When a S_Te center (site 2 of 3) in ordered CdSe0.25Te0.75 (Pc) (1-in-12 replacement) is calculated with DD-r2SCANH, the theoretical max. energy gap near E_F is 1.664 eV and the theoretical HOMO-LUMO gap is 1.664 eV. When S substituting for Te (site 1 of 2) in TiTe2 (P63mc) (1 in 16) is calculated with r2SCAN+D3(BJ)-ATM, the DOS near E_F (about ±0.4 eV) is 0.419 states/eV per atom.